Computed values

Q: What does DFT-LDA give for Sc4ZrTi2O12 (R-3) (remark: doubtful: it includes the strain energy of another functional's geometry)?
A: The energy of mixing from Sc4Ti3O12 and Sc4Zr3O12 in the R-3 structure is -2.138 meV/atom.